Computed values

We ran r2SCAN meta-GGA on Sr11Cu2S7 [R3m] and found that its net spin moment is 0.00 Bohr magnetons per atom.